A neutral Hf vacancy in Ti5Hf2C2N5 (space group C2/m) (42-atom cell, from the pure elements) was studied in HSE06 hybrid DFT (remark: doubtful: it includes the strain energy of another functional's geometry), where its defect formation energy equals 4.32 eV. Within HSE06 hybrid DFT, Zr3Ti2Ag(110) surface (space group P4/mmm, #123) (film thickness 6.5 Å) is found to have an E_vac − EF of 3.80 eV. Within optB88-vdW, a Nb-for-Ta substitution in YTaGe (space group I4/mmm, #139) (site fraction 1/10) (remark: doubtful: it includes the strain energy of another functional's geometry) is found to have a ΔE_sub of -0.17 eV. Within HSEsol, a Br-for-Se substitution (next to 1 Cu and 3 Mn) in NaCuMnSe2 (space group Cm, #8) (site fraction 1/12) is found to have a calculated widest DOS gap near the Fermi level EF of 0.765 eV, a calculated gap between the highest occupied and lowest unoccupied levels of 0.765 eV, a total spin moment per cell of 1 Bohr magnetons and a highest spin magnetic moment among all atomic sites of 4.417 Bohr magnetons. A Ca-for-Nb substitution in 2H-niobium disulfide (space group P63/mmc, #194) (site fraction 1/8) was studied in MACE-MPA-0 (machine-learned potential) (remark: doubtful: it includes the strain energy of another functional's geometry), where its ΔE_sub equals 1.41 eV. A P-for-N substitution (site 2 of 4) in Hf2Ti3CN4 (space group I4mm, #107) (site fraction 1/20) was studied in DFT (PBEsol), where its density of states N(E) averaged over approximately EF ± 0.4 eV equals 0.367 states/eV per atom. Within r2SCAN meta-GGA, Ag substituting for Zr in ZrNi2Si2 (space group I4/mmm) (1 in 5) is found to have a density of states N(E) averaged over approximately EF ± 0.4 eV of 0.538 states/eV per atom. A neutral Sn interstitial in SnSi5 (space group Cmc21) (36-atom cell, Sn-rich) was studied in PET-OMat-S (machine-learned potential), where its defect formation energy equals 0.93 eV. ZnHg3S4 (space group P63mc, #186) was studied in MACE-MPA-0 (machine-learned potential), where its ΔHf equals -0.29 eV atom⁻¹. Pd8InSn2(001) surface (space group Immm, #71) (film thickness 18.2 Å) was studied in HSEsol, where its E_vac − EF equals 4.85 eV. A neutral vacancy on the Pt sublattice (site 2 of 4) in Zr2Pt9Sn (space group P4/mmm, #123) (24-atom supercell, referenced to the pure elements) was studied in optB88-vdW (remark: doubtful: it includes the strain energy of another functional's geometry), where its defect formation energy equals 1.88 eV. Within r2SCAN meta-GGA, a Hf-for-Ta substitution (site 2 of 3) in TiTa3Mo4 (space group P4/mmm, #123) (site fraction 1/12) is found to have a ΔE_sub of 0.64 eV. Within WC, a neutral Ag interstitial in Au8AgIn2 (space group Immm, #71) (33-atom supercell, referenced to the pure elements) (remark: doubtful: it includes the strain energy of another functional's geometry) is found to have a defect formation energy of -0.44 eV. hafnium germanate (space group P4/nbm, #125) was studied in DFT (PBEsol), where its elastic stiffness constant C33 equals 483.6 GPa, its elastic stiffness constant C44 equals 47.91 GPa, its ν_VRH equals 0.353, its longitudinal wave speed cL in a polycrystal equals 6.341 km s⁻¹, its aggregate shear-wave velocity VS equals 3.023 km s⁻¹ and its Debye temperature (elastic) equals 467.6 K. InGa3Sb4 (space group R3m) was studied in revPBE0, where its calculated widest DOS gap near the Fermi level EF equals 1.029 eV and its calculated gap between the highest occupied and lowest unoccupied levels equals 1.029 eV. As measured, Ga0.75In0.25Sb (alloy, F-43m) has a band gap of 0.5 eV (polycrystal, 300 K, electrical and optical). Within DFT (PBEsol), Mn2FeGa (space group Fm-3m, #225) (remark: without LO-TO splitting) is found to have a highest optical phonon frequency at Γ of 284 cm^-1. A (110)-cut slab of Hf3RhCu2 (around 9 Å thick, {110} surface in the parent cubic setting, substitutional Au on the outermost Cu sites) was studied in r2SCAN meta-GGA, where its E_vac − EF equals 4.18 eV. Li2MgSnSe4 (space group Pc, #7) was studied in DFT-LDA (remark: doubtful: it includes the strain energy of another functional's geometry), where its ΔHf equals -0.92 eV atom⁻¹. Within r2SCAN meta-GGA, a Ca-for-Sr substitution in strontium stannate (space group Imma, #74) (site fraction 1/6) is found to have a ΔE_sub of 0.15 eV. dihafnium nitride(010) surface (space group Pnnm, #58) (film thickness 8.2 Å) was studied in r2SCAN meta-GGA, where its density of states N(E) averaged over approximately EF ± 0.2 eV equals 0.770 states/eV per atom. Within HISS, the (100) surface of YB (space group Cmcm) (8.8 Å film) (remark: doubtful: it includes the strain energy of another functional's geometry) is found to have a surface energy of 1.77 J m⁻². Within MS0, La2Ga2Sn (space group P4/mbm, #127) is found to have a density of states N(E) averaged over approximately EF ± 0.4 eV of 0.562 states/eV per atom. Within r2SCAN meta-GGA, YOs2Si2(100) surface (space group I4/mmm, #139) (film thickness 4.1 Å) is found to have a mean nearest-neighbour (NN) spacing of 2.516 Å, a z_max − z_min of the slab's atomic positions of 2.817 Å and a shortest interatomic contact of 2.452 Å. ZrPbO4 (space group I41/a, #88) was studied in HSE06 hybrid DFT, where its lattice constant a equals 5.185 Å, its c equals 10.72 Å, its density equals 8.353 g/cc, its mean nearest-neighbour (NN) spacing equals 2.077 Å and its shortest interatomic contact equals 2.067 Å. Within PET-OMat-S (machine-learned potential), HfTiNb2Ge2 (space group I4mm, #107) is found to have a G_Hill of 61.68 GPa, a Hill Young's modulus EH of 161.8 GPa, an elastic stiffness constant C11 of 191.9 GPa, an elastic stiffness constant C12 of 142.4 GPa, an elastic stiffness constant C13 of 84.15 GPa and an elastic stiffness constant C33 of 288.7 GPa. Ta2V2CN3(11-20) surface (space group P3m1, #156) (film thickness 6.2 Å) was studied in HSE06 hybrid DFT, where its density of states N(E) averaged over approximately EF ± 0.2 eV equals 0.211 states/eV per atom. Within MACE-MPA-0 (machine-learned potential), V2FeCoPtNi3 (space group Imm2) is found to have a ΔH_mix relative to V2Fe2PtNi3 (I4mm) and V2Co2PtNi3 (I4mm) of -10.06 meV per atom. Within HSE06 hybrid DFT, Zr2N(101) surface (space group I41/amd, #141) (film thickness 8.1 Å) is found to have an E_vac − EF of 2.96 eV. Within SevenNet-0 (machine-learned potential), a Cd-for-Ga substitution in perovskite YGaO3 (space group Pnma, #62) (site fraction 1/8) is found to have a ΔE_sub of 3.56 eV. Within r2SCAN meta-GGA, Cd substituting for Zn (site 1 of 2) in MgZn2Te3 (space group P21) (1 in 8) is found to have a ΔE_sub of 0.03 eV. Within DFT (PBEsol), a neutral Ni antisite on the Rh site in Rh4Ni (space group I4/m, #87) (supercell of 30 atoms) is found to have a density of states N(E) averaged over approximately EF ± 0.4 eV of 1.547 states/eV per atom. orthorhombic LuGaO3(100) surface (film thickness 11.0 Å) was studied in HSE12s+SOC, where its valence band maximum below the vacuum level equals 7.51 eV.